| crystal | space group | case | theory | result |
|---|---|---|---|---|
| monoclinic SrTaNO₂ | C2/m | V_Ta⁰ defect (site 2 of 3), cell size N_atoms = 40 | PBEsol | maximum site-projected spin moment 0.801 Bohr magnetons |
| hexagonal diamond elemental tin | P6₃/mmc | - | PBEsol | a-axis length 4.613 Å; lattice parameter c 7.573 Å |